Simulation summary

CaSi [Cmcm], jump of one host Si atom into a neighboring Si vacancy, 2.44 Å jump with fractional vector 0, -0.14, -0.5 by r2SCAN + a wind-force scattering model (remark: this method missed its lab check) → electromigration wind-force coefficient K, Z*_wind × ρ, with j parallel to the jump vector (negative = force in the direction of electron flow) -426 micro-ohm cm, wind-force coefficient for electromigration, K = ρZ*_wind, with j ∥ b (negative = force in the direction of electron flow) -379 micro-ohm cm, wind effective valence multiplied by resistivity, K, for current flow parallel to c (negative sign for a wind force along the electron flow) -453 micro-ohm cm
gaseous Ni(CH3N(CH3)CHCH(CH3)O)(dmap), dmap: 1-dimethylamino-2-propoxide by r2SCAN-D4//ωB97X-V (remark: spin-contaminated) → energy of the quartet relative to the doublet 68.3 kJ/mol
beta-Ga2O3 [C2/m], vacancy of Ga next to interstitial H, charge -1, at a 4-fold site of Ga, Cs symmetry by RPBE at r2SCAN's lattice → H–O bond length at the defect 0.981 Å, H···O distance from the defect H atom to the nearest acceptor it points toward 2.112 Å
gas-phase ion-pair formation e⁻ + HfCp2H2 → HfCp2H⁺ + H⁻ + e⁻ by PBE0-D3(BJ)//ωB97X-D3(BJ) (remark: not checked against measurements) → thermochemical onset at 0 K 8.09 eV
reaction Si3H8(g) → 3 Si(s) + 4 H2(g) by rev-vdW-DF2 (remark: not checked against measurements) → electronic energy of reaction -0.87 eV, ΔG at 200 °C with each gas at 1 bar -2.29 eV, ΔG at 300 °C with each gas at 1 bar -2.55 eV, ΔG at 400 °C with each gas at 1 bar -2.82 eV
SrIn4 [I4/mmm], r2SCAN structure by LAK → mean Fermi velocity vF 10.6 ×10⁵ m/s
an isolated pair of neutral Ti and Sb atoms, lowest electronic state found, relative to the separate atoms by scalar-relativistic Hartree-Fock (remark: not checked against measurements) → interaction energy at a separation of 1.2 Å 81.34 eV, interaction energy at a separation of 1.3 Å 55.47 eV, interaction energy at a separation of 1.4 Å 38.45 eV, interaction energy at a separation of 1.5 Å 26.49 eV, interaction energy at a separation of 1.6 Å 18.34 eV, interaction energy at a separation of 1.8 Å 8.949 eV
regular O atom near the interface of HfO2/SiO2 on Si(001), 1.0 Å into the amorphous SiO2 from interface 1, the upper (001) face of Si against SiO2, total charge +1, reaction: H in a bond of the channel → H on the interface's O by HSE (remark: one path at one site in one model; the reactants have a lower arrangement; not checked against measurements) → ETS − EIS 1.27 eV, energy of the final state relative to the initial state 0.02 eV
clean (101) facet of anatase-phase TiO₂, ordered monolayer of the amine C18H39N (R-NH2 → RNH2*, R = octadecyl), 3.45 molecules per nm², 2 per cell by BEEF-vdW on rev-vdW-DF2 geometries (remark: this kind of calculation missed its lab check; such changes were mostly too negative) → change in work function after coating, taken as the vacuum-level step with band bending neglected -2.17 eV
HN(CH3)2 adsorbed on Mo/Si-terminated tetragonal MoSi2(110) by rev-vdW-DF2 → smallest bond length between N of the adsorbate and Mo of the surface 2.38 Å, d_C–N of the adsorbed species 1.48 Å
the gas-phase reaction SiMe(NH2)3 → SiMe(NH2)2 + NH2 by a collision-limit estimate on CCSD(T)//PBE0-D3(BJ) (remark: not checked against measurements) → common logarithm of an upper bound on the high-pressure-limit rate constant in s⁻¹ at 200 °C -32.0, common logarithm of an upper bound on the high-pressure-limit rate constant in s⁻¹ at 300 °C -23.1, common logarithm of an upper bound on the high-pressure-limit rate constant in s⁻¹ at 400 °C -16.8
CHCHCHC adsorbed on Mo(110) by rev-vdW-DF2 (remark: this method missed its lab check) → formation energy referenced to gas-phase CH₄ and H₂ 2.58 eV
titanium(III) nitride [Fm3̄m, cubic], interstitial sodium diffusion by r²SCAN → Bader charge of Na in the lowest-energy configuration 0.73 e, magnetic moment of Na in the lowest-energy state 0.0 μ_B, ground-state relaxation volume 17.6 Å^3, d_min(Na-N) in the lowest-energy configuration 1.99 Å, d_min(Na-Ti) in the lowest-energy configuration 2.19 Å
isolated neutral Al–Hg atom pair, lowest electronic state found by scalar-relativistic r2SCAN → energy of the highest occupied orbital at an internuclear distance of 0.25 Å -3.71 eV, energy of the highest occupied orbital at an internuclear distance of 0.3 Å -4.81 eV, energy of the highest occupied orbital at an internuclear distance of 0.35 Å -5.79 eV, energy of the highest occupied orbital at an internuclear distance of 0.4 Å -5.72 eV, energy of the highest occupied orbital at an internuclear distance of 0.45 Å -6.26 eV, energy of the highest occupied orbital at an internuclear distance of 0.5 Å -6.67 eV
bare W(110), tricarbonyl(cycloheptatriene)molybdenum adsorbed on a full inhibitor layer of acetic acid (bound by AcOH → C2H3O2* + ½ H2; 7.4 per nm²), less one molecule per cell,, 1.48 nm² cell by r2SCAN+rVV10 (remark: not checked against measurements) → molecular adsorption energy (negative if bound) -0.54 eV
β-Si3N4(0001) with 6.0 OH and 6.0 NH per nm², carrying the product of O-H* + MoF6 → O-MoF5* + HF, reaction MoF5* + H2 → MoHF4* + HF, 1.50 nm² cell by r2SCAN+rVV10 (remark: the slab has a lower form) → H–F separation at the saddle point for the bond that forms 1.16 Å, Mo–H separation at the saddle point for the bond that forms 1.86 Å, H-H distance at the transition state, for a bond that the reaction breaks 0.99 Å, Mo–F separation at the saddle point for the bond that breaks 2.20 Å, lower bound on ν_imag of the transition state 734 cm-1, zero-point correction to the TS energy referenced to the separated reactants 0.12 eV